First-principles data

According to PBE+D3(BJ), a two-dimensional (2D) nanosheet of BeCl2 in P-3m1 (number of layers: 2) (remark: doubtful) has a mean spacing of the layers of 5.771 Å. According to PBEsol+D3(BJ), Se3S in Im-3m (remark: doubtful: the cell and its end members may not have kept one structure) has an energy of mixing from Se and S in the Pm-3m structure of 7.838 meV/atom.